| Formula | System | Method | Mean Al charge state from Bader partitioning, positive for electron loss [e] | Mean V charge state from Bader partitioning, positive for electron loss [e] | Mean Zn charge state from Bader partitioning, positive for electron loss [e] | Mean N charge state from Bader partitioning, positive for electron loss [e] |
|---|---|---|---|---|---|---|
| layered hexagonal phase of AlN containing zinc at 33.3% and vanadium at 16.7% of the cation sites, constrained to stay flat | zero external stress, random alloy modelled by one Al24Zn16V8N48 SQS | r2SCAN+rVV10 | 2.52 | 2.00 | 1.16 | -1.98 |